Formula & Case & Method & Remark & Result \\
\hline
a 4-layer stack of WSe2 in AbA BcB AbA BcB stacking & sites lettered from the bottom, anions in capitals, in an applied vertical field D/ε0, positive upward, atoms held fixed, steps are vacuum above minus below, without the applied field's own drop & rev-vdW-DF2 & not checked against measurements & electrostatic potential step Δφ at -2 V/nm -4592.4 mV; electrostatic potential step Δφ at -1 V/nm -2321.6 mV; electrostatic potential step Δφ at -0.4 V/nm -960.9 mV; electrostatic potential step Δφ at 0 V/nm -53.5 mV; electrostatic potential step Δφ at 0.4 V/nm 853.9 mV; electrostatic potential step Δφ at 1 V/nm 2214.7 mV \\
α-In$_2$Se$_3$-like In$_2$S$_3$ homobilayer in AcBbA BcCaB registry (bottom layer tetrahedral side up, top layer tetrahedral side down) & planes listed from the bottom, A/B/C for anions, vertical displacement field given as D/ε0, positive values point upward, coordinates frozen, lower vacuum potential subtracted from upper, not counting the external field's own drop & DFT (LDA) & not checked against measurements & electrostatic potential step Δφ at -2 V/nm -3121.5 mV; electrostatic potential step Δφ at -1 V/nm -1555.8 mV; electrostatic potential step Δφ at -0.4 V/nm -616.7 mV; electrostatic potential step Δφ at 0 V/nm 9.2 mV; electrostatic potential step Δφ at 0.4 V/nm 635.2 mV; electrostatic potential step Δφ at 1 V/nm 1574.3 mV \\
4L-WS$_2$ with an AbA–BcB–CaC–AbA stacking sequence & planes listed from the bottom, A/B/C for anions, vertical displacement field given as D/ε0, positive values point upward, coordinates frozen, lower vacuum potential subtracted from upper, not counting the external field's own drop & rev-vdW-DF2 & not checked against measurements & electrostatic potential step Δφ at -2 V/nm -4343.6 mV; electrostatic potential step Δφ at -1 V/nm -2263.4 mV; electrostatic potential step Δφ at -0.4 V/nm -1015.3 mV; electrostatic potential step Δφ at 0 V/nm -183.2 mV; electrostatic potential step Δφ at 0.4 V/nm 648.9 mV; electrostatic potential step Δφ at 1 V/nm 1896.8 mV \\
3-layer stack of InSe in AbbA BccB AbbA stacking & planes listed from the bottom, A/B/C for anions, vertical displacement field given as D/ε0, positive values point upward, coordinates frozen, lower vacuum potential subtracted from upper, not counting the external field's own drop & HSE06 on r²SCAN+rVV10 geometries & not checked against measurements & electrostatic potential step Δφ at -2 V/nm -4290.1 mV; electrostatic potential step Δφ at 0 V/nm 0.0 mV; electrostatic potential step Δφ at 2 V/nm 4290.3 mV \\
a 3-layer stack of BN in Ab Bc Ab stacking & sites lettered from the bottom, anions in capitals, in an applied vertical field D/ε0, positive upward, atoms held fixed, steps are vacuum above minus below, without the applied field's own drop & DFT (LDA) & not checked against measurements & electrostatic potential step Δφ at -2 V/nm -1249.6 mV; electrostatic potential step Δφ at -1 V/nm -624.9 mV; electrostatic potential step Δφ at -0.4 V/nm -250.0 mV; electrostatic potential step Δφ at 0 V/nm 0.0 mV; electrostatic potential step Δφ at 0.4 V/nm 250.0 mV; electrostatic potential step Δφ at 1 V/nm 624.9 mV \\
a parallel bilayer of H-MoTe2 in AbA BcB stacking & sites lettered from the bottom, anions in capitals, in an applied vertical field D/ε0, positive upward, atoms held fixed, steps are vacuum above minus below, without the applied field's own drop & r²SCAN+rVV10 & not checked against measurements & electrostatic potential step Δφ at -2 V/nm -2564.7 mV; electrostatic potential step Δφ at -1 V/nm -1308.0 mV; electrostatic potential step Δφ at -0.4 V/nm -554.4 mV; electrostatic potential step Δφ at 0 V/nm -51.7 mV; electrostatic potential step Δφ at 0.4 V/nm 450.8 mV; electrostatic potential step Δφ at 1 V/nm 1204.5 mV \\